Computed values

transition-state theory on HSE06-D3(BJ)//r2SCAN+rVV10 predicts that the reaction Ge-O-H* + TiCl4 → Ge-O-TiCl3* + HCl (next cycle's ligand exchange; following O-H* + GeCl4 → O-GeCl3* + HCl and then O-GeCl3* + H2O → O-GeCl2(OH)* + HCl and then O-GeCl2(OH)* + H2O → O-GeCl(OH)2* + HCl and then O-GeCl(OH)2* + H2O → O-Ge(OH)3* + HCl; the grafted Ge is bonded to one O of the surface) on α-cristobalite SiO2(101) with 4.9 single silanols per nm² (1.63 nm² cell) (remark: r2SCAN+rVV10 missed its lab check on barriers) has a log10 of the first-order rate constant in s⁻¹ for barrier crossing from the adsorbed state at 300 °C of 7.5 and a log10 of the first-order rate constant in s⁻¹ for barrier crossing from the adsorbed state at 400 °C of 8.4.